According to ωB97X-D3(BJ), the transition state of the gas-phase silylation MoCp(CO)2(NO) + SiH4 → Mo(SiH3)(CO)2(NO) + CpH (on the singlet surface) has a H-C distance (forming bond) of 1.17 Å and a H-C Mayer bond order (forming bond) of 0.78.
According to ωB97X-D3(BJ), the transition state of the gas-phase reaction Ru(C2H5)Cp(CO)2 + Si(OH)(CH3)(OSiH3)2 → Ru(OSi(CH3)(OSiH3)2)Cp(CO)2 + C2H6 (singlet path; second reactant: a molecular model of a silanol beside a methyl; surface modeled: a low-k organosilicate) has a H-C distance (forming bond) of 1.48 Å and a H-C Mayer bond order (forming bond) of 0.40.
At the ωB97X-D3(BJ) level, the reactant complex of the gas-phase reaction Ru(C2H5)Cp(CO)2 + HOSiH2OSiH2OH → Ru(OSiH2OSiH2OH)Cp(CO)2 + C2H6 (singlet; second reactant: a molecular model of a pair of neighbouring silanols; surface modeled: silica) shows a H-C distance (bond that the reaction forms) of 2.68 Å and a H-C Mayer bond order (bond that the reaction forms) of 0.00.
At the ωB97X-D3(BJ) level, the product complex of the gas-phase silylation Rh(CH2CHCH2)3 + SiHCl3 → Rh(CH2CHCH2)2(SiCl3) + CH3CHCH2 (singlet) shows a H-C distance (bond that the reaction forms) of 1.10 Å and a H-C Mayer bond order (bond that the reaction forms) of 0.95.
According to ωB97X-D3(BJ), the transition state of the gas-phase protolysis Zn(CH3)2 + N2H4 → Zn(NH2NH)(CH3) + CH4 (singlet path) has a H-C distance (forming bond) of 1.43 Å and a H-C Mayer bond order (forming bond) of 0.51.
At the ωB97X-D3(BJ) level, the transition state of the gas-phase protolysis Ir(MeCp)(chd) + HCOOH → Ir(HCOO)(chd) + MeCpH (singlet path; MeCpH: 1-methylcyclopentadiene, chd: 1,3-cyclohexadiene) shows a H-C distance (forming bond) of 1.45 Å and a H-C Mayer bond order (forming bond) of 0.45.
According to ωB97X-D3(BJ), the transition state of the gas-phase reaction Hf(CH3O)3Cp + SiH3OH → Hf(OSiH3)(CH3O)3 + CpH (singlet path; second reactant: a molecular model of a lone silanol, in its smallest model; surface modeled: silica) has a H-C distance (forming bond) of 1.36 Å and a H-C Mayer bond order (forming bond) of 0.51.
According to ωB97X-D3(BJ), the transition state of the gas-phase reaction Mo(MeCp)(CO)2(NO) + Si(OH)4 → Mo(OSi(OH)3)(CO)2(NO) + MeCpH (singlet path; second reactant: a molecular model of a silanol, in a model with no Si-H; surface modeled: silica; MeCpH: 1-methylcyclopentadiene) (remark: another of the model's groups binds in the highest saddle, which may lie too low) has a H-C distance (forming bond) of 1.41 Å and a H-C Mayer bond order (forming bond) of 0.47.
At the ωB97X-D3(BJ) level, the gas-phase reaction Al(CH3CH(CH3)O)(CH3)2 + Si(OH)(NH2)3 → Al(CH3CH(CH3)O)(OSi(NH2)3)(CH3) + CH4 (second reactant: a molecular model of a silanol on nitride; surface modeled: silicon nitride) shows a H-C distance (new bond in the second product) of 1.10 Å and a H-C Mayer bond order (new bond in the second product) of 1.00.
According to ωB97X-D3(BJ), the product complex of the gas-phase protolysis NiCp2 + HCl → NiCpCl + CpH (multiplicity = 3) has a H-C distance (bond that the reaction forms) of 1.10 Å and a H-C Mayer bond order (bond that the reaction forms) of 0.91.
According to ωB97X-D3(BJ), the product complex of the gas-phase protolysis Mo(CH2CHCH2)Cp(CO)2 + HCl → MoCpCl(CO)2 + CH3CHCH2 (singlet state) has a H-C distance (bond that the reaction forms) of 1.10 Å and a H-C Mayer bond order (bond that the reaction forms) of 0.97.
At the ωB97X-D3(BJ) level, the gas-phase reaction CoCp(CO)2 + Si(NH2)4 → Co(NHSi(NH2)3)(CO)2 + CpH (second reactant: a molecular model of an amino group; surface modeled: silicon nitride) shows a H-C distance (new bond in the second product) of 1.11 Å and a H-C Mayer bond order (new bond in the second product) of 0.92.
According to ωB97X-D3(BJ), the transition state of the gas-phase silylation Ru(dmpd)2 + SiH4 → Ru(SiH3)(dmpd) + Hdmpd (singlet path; Hdmpd: 2,4-dimethyl-1,3-pentadiene, dmpd: 2,4-dimethylpentadienyl) has a H-C distance (forming bond) of 1.57 Å and a H-C Mayer bond order (forming bond) of 0.29.
According to ωB97X-D3(BJ), the gas-phase reaction NH3 + Si(CH3)(OSiH3)3 → CH4 + Si(NH2)(OSiH3)3 (second reactant: a molecular model of a methyl; surface modeled: a low-k organosilicate) has a H-C distance (new bond in the first product) of 1.10 Å, a H-C Mayer bond order (new bond in the first product) of 1.00, a Si-N distance (new bond in the second product) of 1.70 Å, a Si-N Mayer bond order (new bond in the second product) of 1.31 and a Hirshfeld charge on the Si at the reaction site in the second product of 0.58 e.
According to ωB97X-D3(BJ), the transition state of the gas-phase protolysis Ru(EtCp)2 + N2H4 → Ru(NH2NH)(EtCp) + EtCpH (singlet path; EtCpH: 1-ethylcyclopentadiene) has a H-C distance (forming bond) of 1.41 Å and a H-C Mayer bond order (forming bond) of 0.52.
According to ωB97X-D3(BJ), the product complex of the gas-phase reaction CoCp2 + Si(NH2)4 → Co(NHSi(NH2)3)Cp + CpH (doublet; second reactant: a molecular model of an amino group; surface modeled: silicon nitride) has a H-C distance (bond that the reaction forms) of 1.11 Å and a H-C Mayer bond order (bond that the reaction forms) of 0.89.
At the ωB97X-D3(BJ) level, the transition state of the gas-phase protolysis Ga(C2H5)3 + HCl → Ga(C2H5)2Cl + C2H6 (singlet path) shows a H-C distance (forming bond) of 1.59 Å and a H-C Mayer bond order (forming bond) of 0.22.
At the ωB97X-D3(BJ) level, an intermediate of the gas-phase silylation Ir(CH2CHCHCH2)Cp + SiH4 → Ir(CH2CHCHCH2)(SiH3) + CpH (2S+1 = 1, sole reacting bonds present: Ir–C (reactant side), Ir–Si (product side)) shows a H-C distance (bond that the reaction forms) of 2.90 Å and a H-C Mayer bond order (bond that the reaction forms) of 0.00.
At the ωB97X-D3(BJ) level, the transition state of the gas-phase reaction Hf(CH3)2Cp2 + cyclo[NHSiH2NHSiH2] → Hf(cyclo[NSiH2NHSiH2])(CH3)2Cp + CpH (singlet path; second reactant: a molecular model of a silazane ring of two Si; surface modeled: silicon nitride) shows a H-C distance (forming bond) of 1.34 Å and a H-C Mayer bond order (forming bond) of 0.57.
According to ωB97X-D3(BJ), the transition structure for gas-phase silyl-group transfer between AlH(CH3)2 and SiH2Cl2 to form AlH(SiHCl2)(CH3) and CH4 (on the singlet surface) has a H-C distance (forming bond) of 1.51 Å and a H-C Mayer bond order (forming bond) of 0.31.
At the ωB97X-D3(BJ) level, the transition state of the gas-phase protolysis CoCp2 + HI → CoCpI + CpH (doublet path, step 2 of 2) shows a H-C distance (bond that the reaction forms) of 1.10 Å and a H-C Mayer bond order (bond that the reaction forms) of 0.88.
According to ωB97X-D3(BJ), the transition state of the gas-phase reaction HfCp2Cl2 + B(OH)(OSiH3)2 → Hf(OB(OSiH3)2)CpCl2 + CpH (singlet path; second reactant: a molecular model of boron's hydroxyl; surface modeled: silica) has a H-C distance (forming bond) of 1.36 Å and a H-C Mayer bond order (forming bond) of 0.54.
At the ωB97X-D3(BJ) level, the transition state of the gas-phase reaction Hf(CH3O)(MeCp)2(CH3) + Si(NH2)4 → Hf(NHSi(NH2)3)(CH3O)(MeCp)(CH3) + MeCpH (singlet path; second reactant: a molecular model of an amino group; surface modeled: silicon nitride; MeCpH: 1-methylcyclopentadiene) (remark: another of the model's groups binds in the highest saddle, which may lie too low) shows a H-C distance (forming bond) of 1.41 Å and a H-C Mayer bond order (forming bond) of 0.52.
At the ωB97X-D3(BJ) level, the transition state of the gas-phase reaction Ru(dmpd)2 + Si(OH)4 → Ru(OSi(OH)3)(dmpd) + Hdmpd (singlet path; second reactant: a molecular model of a silanol, in a model with no Si-H; surface modeled: silica; Hdmpd: 2,4-dimethyl-1,3-pentadiene, dmpd: 2,4-dimethylpentadienyl) shows a H-C distance (forming bond) of 1.37 Å and a H-C Mayer bond order (forming bond) of 0.56.